Computed values

Y2TiN2 in P-3m1 by r2SCAN -> V/N 15.8 Å3/atom